Computed values

diffusion Monte Carlo on cohesion (with LDA's fixed nodes, against r²SCAN) predicts that Ba3 Br4 Cl2 (P1, no. 1) has a DMC correction to the cohesive energy of 0.04 eV atom⁻¹.

diffusion Monte Carlo on cohesion (with LDA's fixed nodes, against r²SCAN+rVV10) predicts that Al2 Mg1 Te4 (I-4, no. 82) has a DMC correction to the cohesive energy of -0.07 eV atom⁻¹.

diffusion Monte Carlo on cohesion (with LDA's fixed nodes, against r²SCAN+rVV10) gives forsterite (dimagnesium silicate) (Pnma, no. 62) a DMC correction to the cohesive energy of -0.14 eV atom⁻¹.

diffusion Monte Carlo on cohesion (with LDA's fixed nodes, against r²SCAN) gives alpha-calcium difluoride a DMC correction to the cohesive energy of -0.11 eV atom⁻¹.

diffusion Monte Carlo on cohesion (with LDA's fixed nodes, against r²SCAN) predicts that Li2 Se4 Si1 Sr1 (I-42m, no. 121) has a DMC correction to the cohesive energy of 0.06 eV atom⁻¹.

diffusion Monte Carlo on cohesion (with LDA's fixed nodes, against r²SCAN+rVV10) predicts that silicon monotelluride (SiTe) (Cmc2_1, no. 36) has a DMC correction to the cohesive energy of -0.04 eV atom⁻¹.

diffusion Monte Carlo on cohesion (with LDA's fixed nodes, against r²SCAN) predicts that O3-NaScO2 (R-3m) has a DMC correction to the cohesive energy of -0.01 eV atom⁻¹.

diffusion Monte Carlo on cohesion (with LDA's fixed nodes, against r²SCAN+rVV10) predicts that elemental antimony (Sb) (I-43m, no. 217) has a DMC correction to the cohesive energy of -0.16 eV atom⁻¹.

diffusion Monte Carlo on cohesion (with LDA's fixed nodes, against r²SCAN) gives CaCTeO5 (Pbca) a DMC correction to the cohesive energy of -0.14 eV atom⁻¹.

diffusion Monte Carlo on cohesion (with LDA's fixed nodes, against r²SCAN+rVV10) predicts that Al1 As2 Li1 O7 (C2, no. 5) has a DMC correction to the cohesive energy of -0.07 eV atom⁻¹.

diffusion Monte Carlo on cohesion (with LDA's fixed nodes, against r²SCAN) predicts that O6 Sc2 Sr3 (I4/mmm, no. 139) has a DMC correction to the cohesive energy of -0.14 eV atom⁻¹.

diffusion Monte Carlo on cohesion (with LDA's fixed nodes, against r²SCAN+rVV10) gives Te4O9 (R-3) a DMC correction to the cohesive energy of -0.37 eV atom⁻¹.

diffusion Monte Carlo on cohesion (with LDA's fixed nodes, against r²SCAN) gives Cl1 O1 Rb3 (Pnma, no. 62) a DMC correction to the cohesive energy of 0.07 eV atom⁻¹.

diffusion Monte Carlo on cohesion (with LDA's fixed nodes, against r²SCAN) predicts that As1 Mg2 P3 Si2 (C2, no. 5) has a DMC correction to the cohesive energy of -0.01 eV atom⁻¹.

diffusion Monte Carlo on cohesion (with LDA's fixed nodes, against r²SCAN) predicts that YAB (yttrium aluminium borate) has a DMC correction to the cohesive energy of -0.02 eV atom⁻¹.

diffusion Monte Carlo on cohesion (with LDA's fixed nodes, against r²SCAN) gives SrCa3O4 (Pm-3m) a DMC correction to the cohesive energy of -0.15 eV atom⁻¹.